Simulation summary

With HSE06 hybrid DFT, we obtain for Mo5Ag2 (C2/m) a calculated energy band gap of 0.00 eV.
Calculations on CaPb2Te3 (Immm) with HSE06 hybrid DFT yield a calculated energy band gap of 1.64 eV.
Calculations on BiVO3 (R3c) (keeping the BiNiO3 lattice) with r2SCAN meta-GGA yield a calculated energy band gap of 0.00 eV.
With MS-B86bl, we obtain for Cs2NbBr6 (C2/m) (keeping the Tl2NbBr6 lattice) a calculated energy band gap of 0.00 eV.
With r2SCAN meta-GGA, we obtain for Co4Al3Ni (Immm) (on the lattice of Co4Pt3Ni) a calculated energy band gap of 0.00 eV.
With GW (G0W0 from r2SCAN), we obtain for C2Cl6Se (P2_1/m) (P = 3 GPa) a calculated energy band gap of 3.12 eV.
Calculations on Ta2MnNi (P4/mmm) with GGA-PBEsol yield a calculated energy band gap of 0.00 eV.
Calculations on C6H14N2 (P21/c) (+2.25% biaxial strain in the (001) plane, other dimensions held) with HSE06+D3 yield a calculated energy band gap of 5.72 eV.
With HSE06 hybrid DFT, we obtain for Cu2HfTe3 (C2/m) (-3.6% [100] uniaxial strain, lateral dimensions fixed) a calculated energy band gap of 0.72 eV.
Calculations on Ti4O5 (I4/m) (+2% biaxial strain parallel to (100)) with MS-B86bl yield a calculated energy band gap of 0.00 eV.
Calculations on In8N7Sb (P-4m2) with optB88-vdW yield a calculated energy band gap of 0.00 eV.
Calculations on NaZrPO5 (C2/c) (+1.2% biaxial strain parallel to (001)) with DD-r2SCANH yield a calculated energy band gap of 7.44 eV.